First-principles data

gas-phase dissociation AlMe(dmae) → AlMe + dmae, dmae: 2-dimethylaminoethoxo | CCSD(T)//ωB97X-D3(BJ) (remark: not checked against measurements) | bond dissociation energy at 0 K 4.16 eV
gas-phase dissociation Cu(nacnac)(NCMe) → Cu(NCMe) + nacnac, NCMe: acetonitrile, nacnac: N,N'-dimethyl-2,4-pentanediiminato | B2GP-PLYP-D3(BJ)//ωB97X-D3(BJ) (remark: not checked against measurements; spin-contaminated) | bond dissociation energy at 0 K 4.49 eV
the gas-phase dissociation Se(OH)(OtBu) → Se(OtBu) + OH | PBE0-D3(BJ)//ωB97X-D3(BJ) (remark: not checked against measurements) | bond dissociation energy at 0 K 2.77 eV
the gas-phase dissociation NbF5(SMe2) → NbF4(SMe2) + F | B2GP-PLYP-D3(BJ)//ωB97X-D3(BJ) (remark: not checked against measurements) | bond dissociation energy at 0 K 5.38 eV
unimolecular decomposition of TaCl₄(NiPr₂)(g) to TaCl₃(NiPr₂)(g) and Cl(g) | B2GP-PLYP-D3(BJ)//ωB97X-D3(BJ) (remark: not checked against measurements) | bond dissociation energy at 0 K 3.79 eV
unimolecular decomposition of WFCl₄(g) to WFCl₃(g) and Cl(g) | CCSD(T)//ωB97X-D3(BJ) (remark: not checked against measurements) | bond dissociation energy at 0 K 3.02 eV
gas-phase dissociation SbH(NEtMe)2 → SbH(NEtMe) + NEtMe | ωB97M-V//ωB97X-D3(BJ) (remark: not checked against measurements) | bond dissociation energy at 0 K 2.12 eV
gas-phase dissociation Ta(NtBu)F → TaF + NtBu | CCSD(T)//ωB97X-D3(BJ) (remark: not checked against measurements; spin-contaminated) | bond dissociation energy at 0 K 6.01 eV
gas-phase dissociation Pt(CO)3(CNMe) → Pt(CO)2(CNMe) + CO, CNMe: methyl isocyanide | r2SCAN-D4//ωB97X-D3(BJ) (remark: not checked against measurements) | bond dissociation energy at 0 K 0.82 eV
the gas-phase dissociation YCl3(thf) → YCl2(thf) + Cl, thf: tetrahydrofuran | B2GP-PLYP-D3(BJ)//ωB97X-D3(BJ) (remark: not checked against measurements) | bond dissociation energy at 0 K 5.70 eV
gas-phase dissociation SbCl2(NEtMe) → SbCl(NEtMe) + Cl | CCSD(T)//ωB97X-D3(BJ) (remark: not checked against measurements) | bond dissociation energy at 0 K 3.51 eV
the gas-phase dissociation Cr(C2H4)(CO)5 → Cr(CO)5 + C2H4 | r2SCAN-D4//ωB97X-D3(BJ) (remark: not checked against measurements) | bond dissociation energy at 0 K 1.24 eV
gas-phase dissociation TePh2 → TePh + Ph | B2GP-PLYP-D3(BJ)//ωB97X-D3(BJ) (remark: not checked against measurements) | bond dissociation energy at 0 K 2.78 eV
cleavage of the Co(CO)(NO)(PH₃)–CO bond in gas-phase Co(CO)₂(NO)(PH₃) | CCSD(T)//ωB97X-D3(BJ) (remark: not checked against measurements; some of this molecule's thresholds have a large triples correction) | bond dissociation energy at 0 K 1.77 eV
unimolecular decomposition of SeH(NiPr₂)(g) to Se(NiPr₂)(g) and H(g) | r2SCAN-D4//ωB97X-D3(BJ) (remark: not checked against measurements) | bond dissociation energy at 0 K 2.47 eV